Crystal & Space group & Case & Theory & Remark & Result \\
\hline
NaBa₄AuC₂O₁₀ & I4̄2m, tetragonal & at 12 GPa & DD-RSH-CAM & - & calculated band-gap energy 6.48 eV \\
Li₂Ga₂Se₃Te & C2, monoclinic & +2% biaxial strain in the (010) plane, other dimensions held & DFT-PBEsol & without LO-TO splitting & ω_max(Γ) 317 1/cm \\
Zr2TiN & P63/mmc & - & PET-OMAD-S (machine-learned potential) & - & average volume per atom 16.4 A^3/atom \\
IrNi₂InB & P4/mmm, tetragonal & - & DFT-r2SCAN & - & average volume per atom 12.6 A^3/atom \\
Pb₄HgS₅ & I4, tetragonal & - & r²SCAN+rVV10+SOC & - & average volume per atom 25.2 A^3/atom \\
ThNBr & P4/nmm & -1.5% biaxial strain in the (001) plane, other dimensions held & r²SCAN+D3(BJ) & - & calculated minimum direct band gap 2.926 eV \\
LuCuO₂ & P6₃/mmc, hexagonal & - & r²SCAN+D3(BJ) & - & formation enthalpy -2.58 eV/atom \\
C₂F₆S & P2₁/m, monoclinic & at 2 GPa & PET-MAD-S 1.6+D3(BJ) (machine-learned potential) & - & average volume per atom 12.0 A^3/atom \\
SiGe & Iba2 & - & PET-OMat-S (machine-learned potential) & - & formation enthalpy 0.17 eV/atom \\
TaAu3 & P-6m2 & - & DFT-PBEsol & - & intrinsic resistivity at 300 K 13.2 μΩ cm \\
LiGaS₂ & I4̄2d, tetragonal & - & MACE-MPA-0 (machine-learned potential) & without LO-TO splitting & ω_max(Γ) 358 1/cm \\
Sc₂CF₂ & R3̄m, rhombohedral & - & mBJ & doubtful & average electron effective mass 0.97 m0 \\